First-principles data

formula, symmetry, system, method, N(E) within ~0.4 eV of EF [states/eV per atom]
Nb5W4, I4/mmm, -, r2SCAN meta-GGA, 0.779
Hf3TaRu2, P4/mmm, "W substituting for Hf (13-fold site), 1 in 12", HSE06 hybrid DFT, 0.453
Li₂AuGe, F4̄3m, "neutral point defect Au_Li (next to 4 Ge and 4 Li), 32-atom supercell", r²SCAN+rVV10, 0.225
NbW₃Mo₂, P4/mmm, "substitutional vanadium on the W site (next to 8 W), on 1 of 12 sublattice sites", r2SCAN meta-GGA, 0.452
La2Ir4CuGa3, P-4m2, -, HSE06 hybrid DFT, 0.323
L1₁-ordered PtCu, -, -, optB88-vdW, 0.577
Ru₃Rh₂CoAl₆, Immm, -, HSE03, 0.242
Y₂BiO₂, I4/mmm, "point defect Cd_Y, x_Cd = 25%", WC, 0.237
AuCu₄Sn, F4̄3m, -, optB88-vdW, 0.372
RuAl₆, Cmcm, "point defect Pb_Al (site 3 of 3), on 1 of 24 sublattice sites", DFT (PBEsol), 0.304
Sr2Pd4AuGa3, P-4m2, "Zn substituting for Ga (5-fold site), 6.67% Zn", r²SCAN+SOC, 0.419
Ta₃Sn, P4/mmm, "neutral point defect Ta_Sn, 32-atom supercell", HSE06 hybrid DFT, 0.504